First-principles data

| compound | theory | remark | E$_m$ of the Ru self-interstitial along [10$\bar{1}$$\bar{1}$] [eV] |
|---|---|---|---|
| Ru self-diffusion along the (10-12)[1-210] symmetric tilt grain boundary in hcp Ru | DFT (PBEsol) | the same calculation in r2SCAN missed its lab check; may depend on the cell's width | 1.34 |